First-principles data

rev-vdW-DF2//r²SCAN+rVV10 gives the etch step (*Si)2(*SiH)SiF + HF(g) + HF(g) → (*Si)2SiF2 + *SiH2 + HF(g) (HF breaking the Si-Si dimer bond, with a second HF as the proton's relay) on (2×1)-reconstructed Si(100) carrying one H on every dimer atom (in-plane supercell area: 1.18 nm2) (remark: not checked against measurements; a better way to the gas may need less; other bonds change too; the product probably lies well above its usual form) an energy to desorb the gaseous product of 0.29 eV.
ωB97M-V/C-PCM//B3LYP-D4 predicts that the aqueous cleavage of the Ge-Si bond of GeH2(SiH3)-SiH3 (a cluster model of SiGe) by water (helped by F⁻) (3 further explicit waters, etchant at 1 mol/L, direct path with no adduct) (remark: this method missed its lab check; no saddle was found, so a constrained structure stands in for it) has a TS1 Gibbs energy at 25 °C referenced to the separated reactants (germanium–oxygen bond formation, germanium–silicon bond cleavage and hydrogen transfer) of 167.4 kJ/mol.
r²SCAN predicts that c-Ge (Fd-3m) containing 1.4×10²¹ Sb atoms per cm³ on lattice sites (3.12 at.%) (neutral dopants on a regular lattice, r2SCAN cell of the dopant-free crystal, SOC off, L valley used for the CBM) (remark: not checked against measurements) has a free-electron-to-donor ratio n/N$_{D}$ of 1.
PBEsol gives a rutile TiO$_{2}$ supercell (12 formula units) containing 1 oxygen vacancy and 2 Al substituting for Ti (single SQS, zero stress, space group P1, ideal rutile axes with a ≤ b) (remark: not checked against measurements; the cell is polar, so this may be a frozen ferroelectric's response; undoped rutile TiO2 comes out much too soft; includes local shifts around the defects) a P$_{ion}$ (formal charges) of 3.4 μC cm⁻².
r²SCAN+rVV10 gives the reaction B-N + H2 → B-H + H-N of one molecule with one B-N bond in amorphous SiBCN containing 8 atomic percent hydrogen (modeled as Si$_{28}$B$_{24}$N$_{54}$C$_{8}$H$_{10}$) (at one 1.44 Å bond picked for a low product, with the attacked B bonded to 2 N and 1 C, and the leaving N to 1 H and 2 B at angles of 104° and 114° to the bond, with the molecule beside it, before it reacts) (remark: the glass is a bond-switching model) a B···N separation of the attacked centre and the leaving atom of 1.44 Å, a B(attacked)–H(attacking, from the molecule) distance of 2.67 Å, a distance between the attacking H of the molecule and the transferred H of 0.75 Å and a distance between the leaving N and the transferred H of 3.35 Å.
rev-vdW-DF2 predicts that substitutional Ti at the Ru site 1.3 Å below the Al-terminated RuAl(100) surface has a z(Ti) − z(top atoms of clean surface) of -1.49 Å, a shift of Ti from its lattice site of 0.23 Å, a Ti–Ru nearest-neighbour distance of 2.55 Å, a Ti–Al nearest-neighbour distance of 2.67 Å, a Bader effective charge of Ti of 0.99 e and a max. host atom displacement of 0.27 Å.
r²SCAN gives an O atom (neighbours Ga at 1.92 Å (which has 5 O), In at 2.15 Å (4 O), In at 2.21 Å (5 O), In at 2.38 Å (6 O); 3.55 Å from the defect) at an O vacancy holding one H (charge 0; as H on metal; the missing O was bonded to 1 In and 2 Zn; nearest metals Zn at 1.8 Å, Zn at 1.8 Å, In at 2.6 Å, Ga at 3.3 Å and Ga at 3.7 Å) in amorphous In-Ga-Zn oxide (In:Ga:Zn = 1:2:1) (remark: a learned potential made the glass; this form is never the stable one in HSE06) a s-orbital spin population in the atom's PAW sphere of 0.007 electrons and a p-projected spin density integrated over the atomic PAW sphere of 0.083 electrons.
HSE06 at r²SCAN's lattice gives the complex formed by Ta at the Zr position and a H interstitial defect in monoclinic zirconia (#14) (charge 0, C1 symmetry, local vibrational mode: the 2nd highest of 3) a ν$_{harm}$ of 1263 cm-1.
PBEsol gives HfO$_{2}$ doped with 12.5% Ta (cation-site basis) in the polar orthorhombic Pca2_1 phase, with 3.12% cation vacancies (cation-site basis) as charge compensation (no applied stress, Hf$_{27}$Ta$_{4}$O$_{64}$ quasirandom supercell (one configuration), homogeneous reversal via polar-spacer layer interchange) (remark: not checked against measurements) a switching barrier E$_{b}$ of 63.1 meV per formula unit, an end-point energy difference of the switching path (final minus initial) at fixed dopant arrangement of -8.1 meV per formula unit and a P$_{s}$ = ΔP/2 along the c axis of 55.0 μC cm⁻².
r²SCAN gives w-GaN:Lu with Lu at 33.3% of cation sites (fully relaxed, single Ga$_{32}$Lu$_{16}$N$_{48}$ SQS, single domain) (remark: not checked against measurements) an e33 of 1.66 C/m2, an e31 of -0.55 C/m2, an e15 of -0.27 C/m2 and an e$_{31}$,eff of a substrate-clamped thin film of -1.42 C/m2.
PBEsol predicts that Al$_{2}$Y (#227) (at the r2SCAN equilibrium geometry) has a ρ₀ × λ, isotropic constant electron mean free path of 17.0 ×10⁻¹⁶ Ω m².
HSE06 predicts that an O atom (bonded to 1 Si at 1.65 Å and 3 Y at 2.22 to 2.62 Å; 1.0 Å into the amorphous Y2O3 from the interface) in a stack of a-Y$_{2}$O$_{3}$-coated a-SiO$_{2}$ (remark: one small model of the interface) has a q$_{IAO}$(O) in the ground state of -0.87 e.
HSE06 gives interstitial O in amorphous In-Ga-Zn-O with an In:Ga:Zn atomic ratio of 3:2:1 (where at net charge 0 the defect is a peroxide dumbbell, its two O ends bound to In at 2.12/2.18 Å and 2.19/2.25 Å respectively) (remark: a learned potential made the glass; not checked against measurements, and a related check on crystals missed; a single hole may be bound too weakly; one site in one model; includes a lasting rearrangement of the glass) a (-/0) acceptor level below the conduction band of 0.23 eV, a (2-/-) double acceptor level below the conduction band of 0.96 eV, an acceptor ionization energy (-/0) of 2.16 eV and a (2-/-) double acceptor level above the valence band of 1.42 eV.
r²SCAN gives Au at the coincidence interface of Cu(111) with bcc Ta(110) (area per solute 0.78 nm², surface cell ratio 14:10, relative rotation 10.2°, residual Ta strain 3.1% / -2.7%) (remark: this method missed its lab check; an idealized interface, with no sites tried inside the Ta; the conductor would break within itself first) a Rice-Wang change in work of separation per solute atom, solute on the Ta fracture surface (negative if embrittling) of -0.72 eV and a change in ideal work of separation per area, solute remaining on the Ta surface of -0.15 J/m².
transition-state theory on HSE06-D3(BJ)//r²SCAN+rVV10 with a ωB97M-V cluster correction predicts that the reaction Si3H8(g) → Si2H5* + SiH3* (dissociative adsorption) at the two atoms of one dimer (bare Ge and bare Ge) on otherwise Cl-covered Ge(001)-2×1 (2.56 nm² cell) (remark: r2SCAN+rVV10 missed its lab check on barriers; one fragment hasn't reached its own site) has a decadic logarithm of the rate per available site in 1/s, from the gas phase over the barrier, at 1 Torr and 300 °C of 4.7, a decadic logarithm of the rate per available site in 1/s, from the gas phase over the barrier, at 1 Torr and 400 °C of 3.9, a decadic logarithm of the rate per available site in 1/s, from the gas phase over the barrier, at 1 Torr and 500 °C of 3.3, a log10 k$_{ads}$→TS (k in s⁻¹) at 300 °C of 8.8, a log10 k$_{ads}$→TS (k in s⁻¹) at 400 °C of 9.2 and a log10 k$_{ads}$→TS (k in s⁻¹) at 500 °C of 9.5.
r²SCAN gives vacancy-assisted diffusion of substitutional In on Ga sites in gallium nitride (GaN) (path: the lowest for long-range travel within one plane, charge -3) (remark: a rival form or path lies close; not checked against measurements) a pressure derivative of the migration barrier, dE_m/dP of -2.7 Å^3, a slope of migration energy vs. tensile biaxial strain in the (001) plane of 62 meV/%, a minimum strain derivative of the migration barrier over orientations, uniaxial stress along [100] (tensile strain positive) of -38 meV/% and a max. dE_m/dε over orientations (uniaxial stress ∥ [100], tensile ε > 0) of 127 meV/%.
ωB97M-V//ωB97X-D3(BJ) gives electron-impact ion-pair formation from gas-phase CuCl(PF$_{3}$) producing CuCl⁻ and PF$_{3}$⁺ (remark: not checked against measurements) a thermochemical threshold at 0 K of 11.57 eV.
r²SCAN-D4//ωB97X-D3(BJ) predicts that the complex between the products CuI and HCl of the gas-phase CuCl + HI protolysis (total electron spin 0) (remark: not checked against measurements) has a ΔH_298 with respect to the isolated reactants of -128.2 kJ/mol.
scalar-relativistic r²SCAN gives an isolated pair of neutral He and Hg atoms (lowest electronic state found, relative to the separate atoms) (remark: not checked against measurements) a pair potential V(r) at r = 1.4 Å of 5.843 eV, a pair potential V(r) at r = 1.5 Å of 4.202 eV, a pair potential V(r) at r = 1.6 Å of 3.056 eV, a pair potential V(r) at r = 1.8 Å of 1.651 eV, a pair potential V(r) at r = 2 Å of 0.903 eV and a pair potential V(r) at r = 2.2 Å of 0.494 eV.
DD-r²SCAN predicts that an O-site vacancy in polar orthorhombic hafnium oxide (#29) (4-fold Hf-coordinated O site, mean distance 2.18 Å, total magnetic moment 1 μB for q = -1 and 0 μB for q = -2) (remark: such values missed their lab check) has a vertical transition energy for radiative electron capture, initial charge state -1 of 0.11 eV, a vertical photoionisation energy for electron release from charge state -2 of 1.68 eV, an E$_{em}$^vert (h⁺ capture, initial q = -2) of 5.20 eV and a vertical valence-band-to-defect transition energy, initial charge -1 of 6.76 eV.
r²SCAN+rVV10 predicts that Ag_2 cluster on the clean AlN(10$\bar{1}$0) surface (most stable flat-lying geometry) has a shortest Ag-Ag internuclear distance in the cluster of 2.63 Å, a nearest-neighbor distance to a surface N atom of 2.30 Å, a Q$_{Bader}$ of the cluster of -0.24 e, a μ$_{spin}$(cluster), Hirshfeld of 0.0 Bohr magnetons and an adhesion energy of the cluster to the support, without cluster relaxation energy (positive = attractive) of 2.80 eV.
r²SCAN-D4//ωB97X-D3(BJ) predicts that gaseous Si(NH3) (name: amminesilicon) (remark: not checked against measurements) has a vertical IP of 6.67 eV, an adiabatic ionization potential of 6.60 eV, an adiabatic electron affinity for forming the anion as weakly bound fragments of 0.65 eV and an anion VDE (anion is a weakly bound complex of fragments) of 1.72 eV.
r²SCAN+rVV10 gives the etch step *NbBr4 + *Br → NbBr5(g) (the Nb is an adatom, and takes Br from the terrace) on (110) surface of niobium carrying 0.8 Br per nm² on the terrace (in-plane supercell area: 1.23 nm2) (remark: not checked against measurements; its electronic state is in doubt) a reaction energy to the adsorbed product in its most stable configuration found of 0.94 eV and a negative of the adsorption energy of the gaseous product in its most stable adsorbed form found of 7.67 eV.
CCSD(T)//ωB97X-D3(BJ) gives gaseous OsBr3 (name: osmium tribromide) (remark: not checked against measurements) a vertical IP of 8.87 eV, an adiabatic ionization potential of 8.44 eV, an EA_vert of 2.75 eV, an adiabatic EA of 3.17 eV and a VDE of the anion of 3.66 eV.
HSE06 predicts that Ni at the Ga position in monoclinic gallium oxide (charge 0, spin 1/2, on the Ga site with 6 O at a mean 2.00 Å, about C1 symmetry, nucleus: O with 3 Ga at 1.85 to 2.03 Å and 1 Ni at 2.12 Å, 2.12 Å from the atom with the most spin) has a smallest-magnitude principal value of the ¹⁷O hyperfine tensor of -36.1 MHz, a ¹⁷O HFC principal value A$_{ii}$ (second largest in magnitude) of -36.1 MHz, a ¹⁷O A-tensor eigenvalue of largest magnitude of -74.4 MHz and an A$_{iso}$^core(¹⁷O) of 9.85 MHz.
r²SCAN ΔSCF on r²SCAN+rVV10 geometries predicts that a Zn atom (in C2H5Zn; bonded to C, and to Ge of the surface) of reacted ZnEt2 (split into C2H5Zn (on Ge) and C2H5 (on Si)) on H:Si$_{0.5}$Ge$_{0.5}$(100)-(2×1) with both atoms of every dimer singly H-terminated (θ = 0.82 nm⁻²) (remark: its lab check passed, but had no case like this; one random arrangement of the alloy; its calibration, in a metal, may not carry over; other products may be lower) has a Zn 2p3/2 core-electron binding energy (CEBE) from the adsorbate-free substrate's vacuum level on a scale anchored to one measured line of 1027.22 eV.
transition-state theory on rev-vdW-DF2//r²SCAN+rVV10 (no better than guessing on published processes) gives the initial uptake of (1,3-cyclohexadiene)(p-cymene)ruthenium after the inhibitor bis(dimethylamino)dimethylsilane (100 Pa; a full layer wherever it stays) on clean (0001) surface of ruthenium in comparison with amorphous SiO$_{2}$ bearing 4.1 OH per square nanometer (precursor partial pressure 10 Pa) (remark: this method missed its lab check on sticking probabilities; first steps on ideal surfaces, not a film's selectivity; one patch of a glass that a learned potential made; the limits are for a further step that takes 1 s or no time; the slab has a lower form; this approach missed its lab check on selectivity; uptake on Ru(0001) may be too high; uptake on SiO2 is rough) a minimum log10 ratio of the uptake rate on Ru(0001) to that on SiO$_{2}$ at 150 °C of -1.3, a minimum log10 ratio of the uptake rate on Ru(0001) to that on SiO$_{2}$ at 250 °C of -1.0, an upper bound on log10 of the uptake-rate ratio, Ru(0001) to SiO$_{2}$, at 150 °C of 9.9 and an upper bound on log10 of the uptake-rate ratio, Ru(0001) to SiO$_{2}$, at 250 °C of 8.3.
ωB97M-V//ωB97X-D3(BJ) predicts that gaseous CF2Cl2 (name: dichlorodifluoromethane) has a Cl 3p character of the orbital vacated on vertical ionization of 99 % and an RMS radius of the orbital vacated by vertical ionization of 1.8 Å.
HSE06 on r²SCAN geometries gives an O atom (bonded to 3 In at 2.06 to 2.13 Å) in amorphous oxide with a metal composition of In:Ga:Zn = 4:1:1 (quenched, defect-free, sample ID 1) (remark: such values missed their lab check; a learned potential made the glass) an oxygen-17 quadrupolar coupling C_Q of 4.33 MHz.
r²SCAN predicts that a Ga atom (bonded to 4 O; 3.41 Å from the defect) at an O vacancy (charge 0; the missing O was bonded to 1 In, 1 Ga and 2 Zn; nearest metals Ga at 1.7 Å, In at 1.8 Å, Zn at 2.5 Å, Zn at 2.6 Å and Ga at 3.4 Å) in a-InGaZnO$_{4}$ (cooling rate 270 K/ps) (remark: such values missed their lab check; a learned potential made the glass) has a ⁷¹Ga quadrupolar coupling constant C_Q of -9.8 MHz and a η$_{Q}$ of 0.76.
r²SCAN predicts that interstitial O at the (110) twin boundary in MnP-type NiSi (1.47 solute atoms per nm²) has a d$_{min}$(O-Si) of 1.76 Å, a net Bader charge of the O solute atom of -1.77 e and an expansion normal to the boundary relative to the clean boundary of 0.08 Å.
r²SCAN ΔSCF on r²SCAN+rVV10 geometries gives a C atom (bonded to O and Mo, and to 2 Ta of the surface; one of 2 alike) of intact adsorbed Mo(CO)6 on distorted, bare (100) slab of cubic TaN (θ = 0.65 nm⁻²) (remark: its lab check passed, but had no case like this; the thin slab distorts; the surface is metastable, as it has a lower form; the slab is probably too thin, so it may be 0.4 eV off) a C 1s BE (vs. E$_{F}$, one-point calibration to experiment) of 284.35 eV.